First-principles data

Task: estimate the r2SCAN+rVV10 result for rhombohedral AcAg2KI6 (R-3, no. 148).
Answer: energy above hull 100 meV/atom, cohesive energy 3.07 eV/atom, density 4.70 g/cm³ and formation energy with spin-orbit coupling -1.069 eV/atom